Compound  Space group  System  Functional  Remark  Volume [Å³/atom]
Mg2Sc2MoWO8  C2/m, No. 12  external pressure of 15 GPa  r2SCAN+D3(BJ)-ATM  not the ground state  10.7
KNa2VO4  I-42m  at 7.5 GPa  PET-MAD-S 1.6 (machine-learned potential)  -  13.1
TiV5  C2/m, No. 12  -  r²SCAN  -  13.9
Mg8SeTe7  P3m1  -  PBEsol  -  32.4
Ag2AsS3  Imm2, No. 44  biaxially strained by -4.5% in the (100) plane  PBEsol  -  20.3
Ca4Ir2Pt2C3N  Fmmm  -  PBEsol  -  16.8
SrCaGe2Se4  P2/m, No. 10  biaxially strained by -2.4% in the (001) plane  PET-OMat-S (machine-learned potential)  -  25.4
MoIrPt8  P4/m, No. 83  -  HSE06  -  14.9